## rhombohedral copper(I) borate (R32)
r2SCAN+rVV10 results
density: 5.88 g/cm³
cohesive energy: 4.95 eV per atom
density of states at the Fermi energy: 0.341 per eV per atom

## rhombohedral Mg11Mn7Fe2GaRhGe8O40 (R3m)
r2SCAN+U results
density: 4.86 g/cm³
energy relative to competing phases: 26 meV atom⁻¹

## orthorhombic Si3B4 (Cmcm)
r²SCAN results
density: 2.54 g/cm³
energy relative to competing phases: 266 meV atom⁻¹
cohesive energy: 5.31 eV per atom
density of states at the Fermi energy: 0.17 per eV per atom

## trigonal NiSi2Sb (P3m1)
r2SCAN+rVV10 results
density: 5.29 g/cm³
energy relative to competing phases: 53 meV atom⁻¹
cohesive energy: 4.56 eV per atom
density of states at the Fermi energy: 0.21 per eV per atom

## Ga2AlB3 (P-3)
r²SCAN results
density: 4.27 g/cm³
energy relative to competing phases: 105 meV atom⁻¹
cohesive energy: 4.57 eV per atom
density of states at the Fermi energy: 0.22 per eV per atom

## orthorhombic V-Cu compound VCu (Pbcm)
r²SCAN results
density: 7.56 g/cm³
energy relative to competing phases: 8 meV atom⁻¹
cohesive energy: 4.28 eV per atom
density of states at the Fermi energy: 0.58 per eV per atom

## hexagonal calcium sulfide (P6_3/mmc)
r²SCAN results
density: 2.57 g/cm³
cohesive energy: 4.82 eV per atom
observed: CaS (Fm-3m): cohesive energy 222 kcal/mol, or 4.81 eV per atom (six-coordinate structure); CaS (rock salt, Fm-3m): density 2.602 g/cm³ (298 K, X-ray density)

## Sr2CrTiO6 (P4/mmm)
r2SCAN+U results
density: 5.32 g/cm³
energy relative to competing phases: 19 meV atom⁻¹

## monoclinic PtSi2O6 (P2_1/c)
r²SCAN results
density: 4.61 g/cm³
energy relative to competing phases: 72 meV atom⁻¹
cohesive energy: 5.71 eV per atom

## Bi2CoGaO6 (P21/m), no spin
r2SCAN+U+rVV10 results
density: 8.42 g/cm³

## Mn2ScWO6 (P1)
r2SCAN+U results
density: 6.25 g/cm³
energy relative to competing phases: 44 meV atom⁻¹

## α-cobalt (P6_3/mmc)
r²SCAN results
density: 9.21 g/cm³
energy relative to competing phases: 34 meV atom⁻¹
cohesive energy: 4.70 eV per atom
density of states at the Fermi energy: 0.79 per eV per atom
observed: density 8.9 g/cm³ (α, hcp, 293 K), cohesive energy 424.7 kJ/mol, or 4.402 eV per atom (enthalpy of atomisation)